First-principles data

ThCr2Si2-type Rh2BaAs2 (I4/mmm) | DFT (r2SCAN) | electrons part of thermal expansion: 0.5 ppm/K